Calculations on CdZn5S3Te3 in P3m1, trigonal with DFT-HSE06 yield a calculated widest gap in the density of states around EF of 0.691 eV and a calculated energy gap between occupied and unoccupied states of 0.691 eV.

Calculations on the (11-20) surface of NbMoN2 in P-6m2, hexagonal (7.3 Å thin film) with DFT-PBEsol yield a specific surface energy of 2.02 J/m².

With revPBE, we obtain for the (11-20) surface of MgHgS2 in R3m (4.1 Å film) (remark: doubtful: it includes the strain energy of another functional's geometry) a specific surface energy of 0.26 J/m².

Calculations on SeS3 in Im-3m with AM05 yield a compression modulus of 89 GPa.

With PET-MAD-S 1.6+D3(BJ) (machine-learned potential), we obtain for a sheet of MgSbSe3 in R-3 (3 layers) a cleavage energy of 0.35 J/m².

With DFT-PBEsol, we obtain for the (001) surface of β-SnF2 (8.2 Å thin film) a ⟨dNN⟩ of 2.074 Å, a slab thickness between the outermost nuclei of 6.903 Å and a smallest interatomic separation of 2.071 Å.

With DFT-PBEsol, we obtain for VSnO4 in Cmmm, orthorhombic an a-axis lattice constant of 6.496 Å, a cell length b of 6.529 Å, a lattice parameter c of 3.096 Å, a crystallographic density Dx of 5.910 g/cm³, a ⟨dNN⟩ of 1.941 Å and a smallest interatomic separation of 1.891 Å.

Calculations on L10 PdNi with RPBE yield an average DOS within approximately ±0.2 eV of the Fermi level of 1.678 states/eV per atom, a mean Fermi speed of 2.740 10⁵ m/s, a spin polarisation near the Fermi level of -78.31 %, a Hill shear modulus of 64.39 GPa, a Young's modulus (Voigt–Reuss–Hill average) of 170.1 GPa and an elastic stiffness constant C11 of 240.5 GPa.